Calculated properties

Formula & Case & Functional & Remark & Result \\
\hline
α-cristobalite SiO2(101) with a single-silanol density of 4.9 × 10^14 cm⁻² & etch step (*CH2)(*O)2SiF + H(g) → (*O)2SiF• + *CH3 (H• breaking the Si-C back bond, from the C side; CH2 in place of one of the site's O neighbours), 1.63 nm² cell & r²SCAN+rVV10 & not checked against measurements; the product probably lies well above its usual form & reaction energy (from the separated reactants to the product) 0.03 eV \\
otherwise H-covered Si(001)-2×1 & reaction SiH2(g) → SiH2* (addition to dangling bonds; the Si atom bridges the two sites) at the two atoms of one dimer (bare Si and bare Si), 2.36 nm² cell & r²SCAN+rVV10 & not checked against measurements; a structure isn't fully relaxed & reaction energy (from the separated reactants to the product) -3.85 eV \\
elementary step acacH* → acac* + H* on the (111) surface of iridium & Hacac: acetylacetone (enol), acac: acetylacetonate & rev-vdW-DF2 & not checked against measurements & reaction energy (each species adsorbed separately) -0.11 eV \\
the reaction COOH* → CO2* + H* on Mo(110) & - & optB88-vdW//rev-vdW-DF2 & not checked against measurements & reaction energy (each species adsorbed separately) -0.86 eV \\
SiHF* → SiF* + H* on the Si-terminated tetragonal WSi2(112) surface & - & rev-vdW-DF2 & not checked against measurements; the surface itself rearranges & reaction energy (each species adsorbed separately) -0.12 eV \\
F atom transfer from adsorbed MoF6 to the Si-terminated Mo3Si(110) surface, leaving MoF5* & - & rev-vdW-DF2 & this method puts whole depositions too far uphill & reaction energy (each species adsorbed separately) -1.30 eV \\
bare TiN(100) & reaction [C4H7O]* + MoOCl4 → Cl* + [C4H7O]MoOCl3* at a full inhibitor layer of butanal (bound by butanal → C4H7O* + ½ H2; 5.6 per nm²), 1.78 nm² cell & r²SCAN+rVV10 & not checked against measurements & reaction energy (from the separated reactants to the adsorbed products) -1.27 eV \\
CH3NC(CH3)(O)NCH3(a) → CH3NC(CH3)O(a) + CH3N(a) on the ruthenium (10-11) surface & - & optB88-vdW//rev-vdW-DF2 & not checked against measurements & reaction energy (each species adsorbed separately) -1.33 eV \\
reaction Mo((CH3)3CN)(NH)* → Mo((CH3)3CNH)N* on Mo/N-terminated β-Mo2N(001) & - & r²SCAN+rVV10//rev-vdW-DF2 & this method puts whole depositions too far uphill; the program warned about an electronic state & reaction energy (each species adsorbed separately) 0.65 eV \\
H atom transfer from adsorbed AlH3 to the Al-terminated Al3Ta(110) surface, leaving AlH2* & - & RPBE//rev-vdW-DF2 & this method puts whole depositions too far uphill & reaction energy (each species adsorbed separately) 0.68 eV \\
IrH(PF3)2* → IrH(PF3)* + PF3* over the Si-terminated (011) facet of IrSi (b < a < c) & - & rev-vdW-DF2 & this method puts whole depositions too far uphill & reaction energy (each species adsorbed separately) 0.04 eV \\
splitting of surface-bound SiCl2OC(CH3)(CHC(CH3)(O)) into surface-bound acac and SiCl2 fragments on the RuSi(110) slab (structure type CsCl) terminated by Ru and Si & acac: acetylacetonate & r²SCAN+rVV10//rev-vdW-DF2 & not checked against measurements & reaction energy (each species adsorbed separately) 0.77 eV \\
amorphous Hf2Si2O5N2 & reaction Si-O + HF → Si-F + H-O of one molecule with one Si-O bond, at one 1.62 Å bond picked for a low transition state, with the attacked Si bonded to 3 O and 1 N, and the leaving O to 2 Si at an angle of 132° to the bond & PBE0-D3(BJ) on r²SCAN+rVV10 geometries & the same calculation in r2SCAN+rVV10 missed its lab check on reaction energies; a learned potential made the glass; other bonds change too; the search is unsure in glasses with a metal; the molecule splits at another bond first; the attacked bond doesn't fully break & reaction energy (from the free gas and the empty glass, negative if favourable) -0.86 eV \\
biaxially strained (−3.0%) clean Si(001)-(2×1) & reaction C (adatom) + Si (top layer) → C (top layer) + Si (adatom) (an adatom's exchange into the top layer), 2.22 nm² cell & HSE06-D3(BJ)//r²SCAN+rVV10 & not checked against measurements & reaction energy -0.61 eV \\
the reaction CH2CHCH* + O* → CHCHCH* + OH* on Rh(211) & - & RPBE//rev-vdW-DF2 & not checked against measurements & reaction energy (each species adsorbed separately) -0.23 eV \\
the reaction Al(CH3CH(CH2)CH3)Cl2* → AlCl2* + CH3CH(CH2)CH3* on Al/Sc-terminated Al3Sc(111) & - & rev-vdW-DF2 & this method puts whole depositions too far uphill & reaction energy (each species adsorbed separately) 0.28 eV \\
H elimination from adsorbed cyclo[CH2CH2CH2CH2CH2CH2] to adsorbed cyclo[CH2CH2CH2CH2CH2CH] plus adsorbed H on the Si-terminated Mo5Si3(110) surface & - & optB88-vdW//rev-vdW-DF2 & not checked against measurements & reaction energy (each species adsorbed separately) -0.10 eV \\
F atom transfer from adsorbed AlH3F to the Al-terminated Al3Ti(110) surface, leaving AlH3* & - & rev-vdW-DF2 & this method puts whole depositions too far uphill & reaction energy (each species adsorbed separately) 0.27 eV \\
H* + Ru(CH3)F4* → CH4* + RuF4* on Al-terminated RuAl(100) & - & RPBE//rev-vdW-DF2 & this method puts whole depositions too far uphill & reaction energy (each species adsorbed separately) -0.43 eV \\
a-InGaZnO4 (6.9 OH/nm²) & reaction OH* + BuSH → SBu* + H2O (BuSH = butanethiol), 1.16 nm² cell & r²SCAN+rVV10 & not checked against measurements; one patch of a glass that a learned potential made; the slab has a lower form & reaction energy (from the separated reactants to the adsorbed products) -0.78 eV; reaction energy (from the separated reactants to the separated products) -0.42 eV; desorption energy of the gaseous product 0.36 eV \\
reaction Cu(dmap)* → Cu* + dmap* on Al-terminated θ-CuAl2(001) & dmap: 1-dimethylamino-2-propoxide & rev-vdW-DF2 & this method puts whole depositions too far uphill; the surface itself rearranges & reaction energy (each species adsorbed separately) -0.16 eV \\
Cl atom transfer from adsorbed SiClI to the Si-terminated CoSi2(111) surface, leaving SiI* & - & RPBE//rev-vdW-DF2 & not checked against measurements & reaction energy (each species adsorbed separately) -0.11 eV \\
the reaction CHNH2* → CNH2* + H* on Si/Ti-terminated Ti5Si3(0001) & - & RPBE//rev-vdW-DF2 & not checked against measurements; the program warned about an electronic state; its magnetic state may differ from rev-vdW-DF2's & reaction energy (each species adsorbed separately) -0.81 eV \\
α-AlF3(01-12) with one added AlF3 unit & ligand transfer F* + HCOOH → HCOO* + HF, which hands HCOO to the added Al atom (originally bonded to 5 F), 1.92 nm² cell & r²SCAN+rVV10 & not checked against measurements; the product has a lower form & reaction energy (from the separated reactants to the separated products) 0.55 eV; desorption energy of the gaseous product 1.63 eV \\
reaction CoH(tmeda)Cl* → Co(tmeda)Cl* + H* on Al/Co-terminated CoAl(110) & tmeda: tetramethylethylenediamine & RPBE//rev-vdW-DF2 & this method puts whole depositions too far uphill; the program warned about an electronic state & reaction energy (each species adsorbed separately) 0.01 eV \\
bare β-Si3N4(0001) & reaction HfCl4 → HfCl3* + Cl* (dissociative adsorption), 1.50 nm² cell & ωB97M-V//r²SCAN+rVV10 & not checked against measurements; other bonds change too & reaction energy (from the separated reactants to the product) -6.04 eV \\
the reaction SiBrN(CH3)2* → N(CH3)2* + SiBr* on Si-terminated TaSi2(10-12) & - & RPBE//rev-vdW-DF2 & not checked against measurements & reaction energy (each species adsorbed separately) -0.26 eV \\
the reaction SiH2OCH(CH2N(CH3)2)(CH3)* → SiHOCH(CH2N(CH3)2)(CH3)* + H* on Ni/Si-terminated NiSi(010) (axes b < a < c) & - & RPBE//rev-vdW-DF2 & not checked against measurements & reaction energy (each species adsorbed separately) -0.55 eV \\
reaction CuCl* + BH2* → Cu* + BH2Cl* on Cu(111) & - & r²SCAN+rVV10//rev-vdW-DF2 & this method puts whole depositions too far uphill & reaction energy (each species adsorbed separately) 0.08 eV \\
(100)-(2×1) Si0.5Ge0.5 with one F on each dimer atom & etch step (*Si)SiF3 + F(g) → *Si• + SiF4(g) (F• breaking the last Si-Si back bond; once the site has reacted with 2 F2), at a site where one Si atom starts bonded to F at 1.56, F at 1.59, F at 1.60, Si at 2.34 Å, 1.22 nm² cell & r²SCAN+rVV10 & not checked against measurements; its electronic state is in doubt; one random arrangement of the alloy & reaction energy (from the separated reactants to the adsorbed products, before desorption) -4.70 eV; desorption energy of the gaseous product 0.58 eV \\
amorphous HfSiO4 & reaction Hf-O + H2O → Hf-OH + H-O of one molecule with one Hf-O bond, at one 2.07 Å bond picked as typical, with the attacked Hf bonded to 6 O, and the leaving O to 3 Hf at angles of 98° and 138° to the bond & r²SCAN on r²SCAN+rVV10 geometries & the same calculation in r2SCAN+rVV10 missed its lab check on reaction energies; a learned potential made the glass; other bonds change too; the search is unsure in glasses with a metal; the attacked bond doesn't fully break & reaction energy (from the free gas and the empty glass, negative if favourable) -0.02 eV \\
reaction Ni(cyclo[C(CHCH3)CHCHCHCH])(EtCp)* → Ni(EtCp)* + cyclo[C(CHCH3)CHCHCHCH]* on Ni(111) & - & r²SCAN+rVV10//rev-vdW-DF2 & this method puts whole depositions too far uphill; its magnetic state may differ from rev-vdW-DF2's & reaction energy (each species adsorbed separately) -0.16 eV \\